formula & space group & case & method & result & experimental value \\
\hline
TiSn3O8 & Immm & - & DFT-r2SCAN & density 6.302 g/cm³; mean distance to the nearest neighbour 2.002 Å; lattice constant a 6.291 Å; lattice constant b 6.669 Å; lattice constant c 6.682 Å; mean distance from Ti to its 6 nearest neighbours 1.981 Å & - \\
indium monotelluride & Pnnm, no. 58 & - & DFT-PBEsol & density 6.920 g/cm³; mean distance to the nearest neighbour 2.913 Å; lattice constant a 4.396 Å; lattice constant b 12.03 Å; lattice constant c 4.402 Å; mean distance from the Te site to its 3 nearest neighbours 3.047 Å & InTe (tetragonal, I4/mcm): density = 6.29 g/cm³ \\
K5AuI4 & C2/m & - & DFT-r2SCAN & density 3.462 g/cm³; mean distance to the nearest neighbour 3.472 Å; lattice constant a 16.45 Å; lattice constant b 4.963 Å; lattice constant c 12.15 Å; β of the conventional cell 119.5 ° & - \\
Cs2PbCl5Br & I4mm & - & DFT-r2SCAN & density 4.005 g/cm³; mean distance to the nearest neighbour 2.834 Å; lattice constant a 7.592 Å; lattice constant c 10.50 Å; mean distance from the Pb site to its 6 nearest neighbours 2.577 Å & - \\
Ba3HfTi2O9 & P-3m1, no. 164 & - & DFT-HSE06 & density 6.964 g/cm³; mean distance to the nearest neighbour 2.156 Å; lattice constant a 5.712 Å; lattice constant c 7.005 Å; mean distance from the Hf site to its 6 nearest neighbours 2.087 Å & - \\
Li2YScI8 & C2/m & - & HSE06+D3 & density 4.352 g/cm³; mean distance to the nearest neighbour 2.913 Å; lattice constant a 14.67 Å; lattice constant b 8.498 Å; lattice constant c 8.721 Å; β of the conventional cell 125.3 ° & - \\
CaAg2In & P4/mmm, no. 123 & - & DFT-r2SCAN & density 6.917 g/cm³; mean distance to the nearest neighbour 3.101 Å; lattice constant a 4.670 Å; lattice constant c 4.080 Å; mean distance from the Ag site to its 12 nearest neighbours 3.168 Å & - \\
V3InC2 & P63/mmc, no. 194 & - & DFT-r2SCAN & density 6.865 g/cm³; mean distance to the nearest neighbour 2.166 Å; lattice constant a 2.977 Å; lattice constant c 18.38 Å; mean distance from the In site to its 12 nearest neighbours 2.947 Å & - \\
ordered Si0.5Ge0.5O2 & I41/a, no. 88 & - & r²SCAN+D3(BJ) & density 4.165 g/cm³; mean distance to the nearest neighbour 1.661 Å; lattice constant a 4.127 Å; lattice constant c 15.42 Å; mean distance from the O site to its 2 nearest neighbours 1.702 Å & - \\
InGa2SbN4 & R3m, no. 160 & - & DFT-r2SCAN & density 6.464 g/cm³; mean distance to the nearest neighbour 2.016 Å; lattice constant a 3.298 Å; lattice constant c 35.34 Å; mean distance from the Sb site to its 4 nearest neighbours 2.312 Å & - \\
ordered Si0.5Ge0.5 & P-6m2, no. 187 & - & DFT-r2SCAN & density 3.925 g/cm³; mean distance to the nearest neighbour 2.380 Å; lattice constant a 3.906 Å; lattice constant c 6.450 Å; shortest distance from Si to another atom 2.364 Å & - \\
tantalum arsenide & Immm, no. 71 & - & DFT-r2SCAN & density 12.09 g/cm³; mean distance to the nearest neighbour 2.627 Å; lattice constant a 3.312 Å; lattice constant b 5.689 Å; lattice constant c 7.457 Å; mean distance from the As site to its 8 nearest neighbours 2.700 Å & - \\
ZnPb3S3Se & R3m, no. 160 & - & DFT-HSE06 & density 7.320 g/cm³; mean distance to the nearest neighbour 2.852 Å; lattice constant a 4.085 Å; lattice constant c 40.60 Å; mean distance from the Zn site to its 6 nearest neighbours 2.689 Å & - \\
ordered La2Se2.5S0.5 & Pm, no. 6 & - & DFT-HSE06 & density 5.462 g/cm³; mean distance to the nearest neighbour 2.921 Å; lattice constant a 8.212 Å; lattice constant b 4.263 Å; lattice constant c 8.548 Å; β of the conventional cell 93.60 ° & - \\
Sc6NiRu2Ir3 & C2/m, no. 12 & - & DFT-r2SCAN & density 9.398 g/cm³; mean distance to the nearest neighbour 2.760 Å; lattice constant a 9.022 Å; lattice constant b 6.418 Å; lattice constant c 7.128 Å; β of the conventional cell 108.6 ° & - \\
Cd2Hg3Zn3Se8 & P3m1, no. 156 & - & DFT-r2SCAN & density 6.425 g/cm³; mean distance to the nearest neighbour 2.548 Å; lattice constant a 4.206 Å; lattice constant c 27.91 Å; mean distance from the Se site to its 4 nearest neighbours 2.593 Å & - \\
NaAgAl2S4 & I-4, no. 82 & - & DFT-HSE06 & density 2.939 g/cm³; lattice constant a 5.950 Å & - \\
Ta8Si3C & P422 & - & DFT-r2SCAN & density 14.00 g/cm³; mean distance to the nearest neighbour 2.505 Å; lattice constant a 6.023 Å; lattice constant c 5.047 Å; mean distance from the C site to its 10 nearest neighbours 2.504 Å & - \\
NbMoS4 & Pm, no. 6 & - & r²SCAN+D3(BJ) & density 4.755 g/cm³; mean distance to the nearest neighbour 2.419 Å; mean distance from Mo to its 6 nearest neighbours 2.416 Å; mean distance from Nb to its 6 nearest neighbours 2.452 Å & - \\
NiAs-type niobium monosulfide & - & - & DFT-r2SCAN & density 6.646 g/cm³; mean distance to the nearest neighbour 2.524 Å; lattice constant a 3.299 Å; lattice constant c 6.626 Å; mean distance from the Nb site to its 6 nearest neighbours 2.524 Å & a = 3.33, c = 6.39 Å (NiAs type) \\
Pb3ZnSeTe3 & Cm, no. 8 & - & DFT-PBEsol & density 7.621 g/cm³; mean distance to the nearest neighbour 2.763 Å; lattice constant a 16.36 Å; lattice constant b 4.422 Å; lattice constant c 7.072 Å; β of the conventional cell 101.8 ° & - \\
WRuIrCu & Pmmm, no. 47 & - & DFT-r2SCAN & density 16.25 g/cm³; mean distance to the nearest neighbour 2.635 Å; lattice constant a 3.550 Å; lattice constant b 3.894 Å; lattice constant c 3.996 Å; mean distance from the Cu site to its 12 nearest neighbours 2.699 Å & - \\
ZrTaAu8 & Cmmm, no. 65 & - & DFT-r2SCAN & density 17.09 g/cm³; mean distance to the nearest neighbour 2.886 Å; lattice constant a 4.274 Å; lattice constant b 19.66 Å; lattice constant c 4.273 Å; mean distance from the Zr site to its 12 nearest neighbours 2.932 Å & - \\
Al4NP3 & Cm, no. 8 & - & DFT-r2SCAN & density 2.545 g/cm³; mean distance to the nearest neighbour 2.138 Å; lattice constant a 12.20 Å; lattice constant b 3.675 Å; lattice constant c 6.365 Å; β of the conventional cell 100.7 ° & - \\
WVTiC3 & P-6, no. 174 & - & DFT-r2SCAN & density 8.637 g/cm³; mean distance to the nearest neighbour 2.168 Å; lattice constant a 5.069 Å; lattice constant c 2.753 Å; mean distance from the V site to its 6 nearest neighbours 2.156 Å & - \\
Hg4MgS5 & R3m & - & DFT-r2SCAN & density 6.467 g/cm³; mean distance to the nearest neighbour 2.531 Å; lattice constant a 4.159 Å; lattice constant c 50.76 Å; mean distance from the Mg site to its 4 nearest neighbours 2.482 Å & - \\
MgY3N & Pm-3m, no. 221 & +3% equibiaxial strain in (001) & DFT-r2SCAN & density 4.205 g/cm³; mean distance to the nearest neighbour 2.652 Å; shortest distance from Mg to its first shell of neighbours 3.464 Å; longest distance from Mg to its first shell of neighbours 3.554 Å; strain normal to the (001) plane -2.284 % & - \\
ZnP2 & Pna21 & - & DFT-r2SCAN & density 3.585 g/cm³; mean distance to the nearest neighbour 2.234 Å; lattice constant a 9.229 Å; lattice constant b 5.108 Å; lattice constant c 5.004 Å; mean distance from Zn to its 4 nearest neighbours 2.375 Å & ZnP2 (phase not stated): density = 3.51 g/cm³ \\
Ta2Nb2NiPd & P4mm, no. 99 & - & DFT-PBEsol & density 12.43 g/cm³; mean distance to the nearest neighbour 2.691 Å; mean distance from Pd to its 14 nearest neighbours 2.884 Å; mean distance from Ni to its 14 nearest neighbours 2.857 Å & - \\
Si3P4 & P63/m, no. 176 & - & DFT-r2SCAN & density 2.297 g/cm³; mean distance to the nearest neighbour 2.231 Å; lattice constant a 9.768 Å; lattice constant c 3.643 Å; mean distance from the P site to its 3 nearest neighbours 2.233 Å & - \\
Cu2HgTiSe2Te2 & Fmm2, no. 42 & - & DFT-r2SCAN & density 6.287 g/cm³; mean distance to the nearest neighbour 2.503 Å; lattice constant a 8.409 Å; lattice constant b 8.449 Å; lattice constant c 11.73 Å; mean distance from the Ti site to its 4 nearest neighbours 2.529 Å & - \\
TaW2ReP4 & C2, no. 5 & - & DFT-r2SCAN & density 12.19 g/cm³; mean distance to the nearest neighbour 2.445 Å; lattice constant a 7.179 Å; lattice constant b 5.629 Å; lattice constant c 6.498 Å; β of the conventional cell 117.0 ° & - \\